Compound  Symmetry  System  Theory  Volume per atom [Å^3/atom]
orthorhombic Mo₅V₃  Cmmm  -  r²SCAN  15
rhombohedral Sc₃S₂  R3̄m  -3% biaxial strain in the (10-10) plane  PET-OMAD-S (machine-learned potential)  18
orthorhombic Pb₄Se₃Te  Cmmm  -  GFN1-xTB (tight binding)  27
trigonal Zr₂NbSe₂Te₄  P3m1  -  rev-vdW-DF2  27